Simulation summary

* inverse perovskite Ba₃GeO (space group No. 62), under +1.2% shear between [001] and [100]: PET-OMAD-S (machine-learned potential) strain energy per atom 0.341 meV per atom, shear stress 0.303 GPa
* In₄Al₃NAs₆ (space group No. 160), under biaxial strain of +1.5% in the (0001) plane: GAM strain energy per atom 3.956 meV per atom, mean biaxial stress (tension positive) 1.663 GPa
* V₇Rh (space group No. 139), under biaxial strain of -3% in the (001) plane: DFT-PBEsol strain energy per atom 28.61 meV per atom, mean biaxial stress (tension positive) -12.47 GPa
* SrHg₂Ga₂ (space group No. 129), under biaxial strain of -1% in the (110) plane: PET-OMat-S (machine-learned potential) strain energy per atom 0.955 meV per atom, mean biaxial stress (tension positive) -0.605 GPa
* B2 PdAl, under biaxial strain of -0.8% in the (001) plane: LAK (remark: doubtful: the k-mesh, or the interpolation on it, may be too coarse) strain energy per atom -0.009 meV per atom, mean biaxial stress (tension positive) -0.457 GPa
* Sr2Zn3Al5 (space group P-4m2), -3% biaxial strain in the (110) plane: r2SCAN-L strain energy per atom 15.46 meV per atom, mean biaxial stress (tension positive) -3.878 GPa
* W₄S₄Te₃Se (space group No. 8), under uniaxial strain of -0.8% in the [010] direction: rev-vdW-DF2 strain energy per atom 0.839 meV per atom, uniaxial stress (tension positive) -1.545 GPa
* Hf₂FePtSb₂ (space group No. 122), (001) biaxial strain, ε∥ = +2.4%, ε⊥ = 0: MACE-MPA-0 (machine-learned potential) strain energy per atom 20.14 meV per atom, mean biaxial stress (tension positive) 6.200 GPa